DFT results

| crystal | symmetry | case | theory | remark | result |
|---|---|---|---|---|---|
| 3C-SiC | F-43m | P on C's site, charge +1 | r2SCAN | - | distance of the phosphorus atom from its nominal lattice position 0.00 angstrom |
| the reaction Ti(CH3CH(CH3)O)2(NH2)* → Ti(CH3CH(CH3)OH)(CH3CH(CH3)O)(NH)* on N/Ti-terminated TiN(100) | - | - | harmonic transition-state theory on r²SCAN+rVV10//rev-vdW-DF2 | the same calculation in rev-vdW-DF2 missed its lab check on barriers | decadic logarithm of the forward rate coefficient in s⁻¹ at 200 °C -5.6; decadic logarithm of the forward rate coefficient in s⁻¹ at 300 °C -2.3; decadic logarithm of the forward rate coefficient in s⁻¹ at 400 °C 0.0; log10 of the reverse rate constant in s⁻¹ at 300 °C 12.6 |
| HfNi<sub>2</sub>Si<sub>2</sub> | I4/mmm | J ∥ [010] on (101), single crystal, Fuchs-Sondheimer-type diffuse surfaces with p = 0 | r²SCAN + a Boltzmann size-effect model | not checked against measurements; its bulk resistivity comes from a calculation that missed its lab check | 295 K resistivity of a 5 nm-thick film 30.2 μΩ·cm; 295 K resistivity of a 10 nm-thick film 22.5 μΩ·cm; 295 K resistivity of a 20 nm-thick film 18.6 μΩ·cm |
| Si(001)-(2×1) with all other surface sites capped by Br | - | reaction AsH3(g) → AsH2* + H* (dissociative adsorption) at the two atoms of one dimer (bare Si and bare Si), slab model with a 2.36 nm² lateral cell | transition-state theory on RPBE//r²SCAN+rVV10 | r2SCAN+rVV10 missed its lab check on barriers | common logarithm of the rate constant in s⁻¹ for the adsorbed reactant to cross the barrier at 1000 °C 11.0 |
| uncovered (110) surface of TiO<sub>2</sub> in the rutile structure | - | ligand transfer O* + SO2Cl2 → O-SO2Cl* + Cl*, which hands Cl to a top Ti atom (originally bonded to 5 O), periodic surface cell, 1.15 nm² in area | r²SCAN+rVV10 | sensitive to the slab's thickness | length of the newly formed Cl-Ti bond in the product 2.21 angstrom; length of the newly formed S-O bond in the product 1.51 angstrom |
| gaseous CoCp(PH3) | - | name: (cyclopentadienyl)(phosphine)cobalt | ωB97M-V without VV10//ωB97X-D3(BJ) | not checked against measurements | electronic contribution to the mean static polarizability 16.5 Å3 |
| a-InGaZnO<sub>4</sub> obtained at a quenching rate of 3 K ps⁻¹ | - | Zn atom (bonded to 4 O; 3.26 Å from the defect) at an O vacancy holding one H (charge -1; as H on metal; the missing O was bonded to 2 Ga and 1 Zn; nearest metals Ga at 1.6 Å, Zn at 1.7 Å, Ga at 2.1 Å, Ga at 3.1 Å and Zn at 3.5 Å) | r2SCAN | such values missed their lab check; a learned potential made the glass; it may ionize in a larger cell; metals trap two of the electrons, and in HSE06 such forms are almost never as stable as charge +1 | ⁶⁷Zn C_Q -19.0 MHz; quadrupolar asymmetry parameter η<sub>Q</sub> 0.66 |
| the gas-phase ion-pair formation e⁻ + Ta(NEt)F3 → Ta(NEt)F2⁺ + F⁻ + e⁻ | - | - | r²SCAN-D4//ωB97X-D3(BJ) | not checked against measurements | 0 K thermochemical threshold energy 11.13 eV |
| cubic BN | - | Fe in an interstitial position | DD-RSH-CAM | - | nearest-neighbor Fe-B distance (charge state +2) 1.79 angstrom; nearest-neighbor Fe-B distance (charge state +1) 1.76 angstrom; nearest-neighbor Fe-B distance (charge state 0) 1.77 angstrom; nearest-neighbor Fe-N distance (charge state -1) 1.68 angstrom |
| CH3NCH2 adsorbed on Al/Ni-terminated NiAl(110) | - | - | rev-vdW-DF2 | this method missed its lab check on binding energies | harmonic Gibbs free energy of adsorption at 10 Pa and 200 °C 0.22 eV; harmonic Gibbs free energy of adsorption at 10 Pa and 300 °C 0.49 eV; harmonic Gibbs free energy of adsorption at 10 Pa and 400 °C 0.76 eV |
| the gas-phase dissociation c-C5H10 → C5H9 (SMILES [CH]1CCCC1) + H | - | parent molecule: cyclopentane | B2GP-PLYP-D3(BJ)//ωB97X-D3(BJ) | not checked against measurements | bond dissociation energy at 0 K 3.98 eV |
| cubic BAs | F-43m | substitutional Co on the B site, total spin moment of 2 μB in the 0 charge state and 3 μB in the -1 charge state | HISS | such values missed their lab check | 0 K emission peak width (FWHM) for capture of a CBM electron by the 0 charge state 0.13 eV |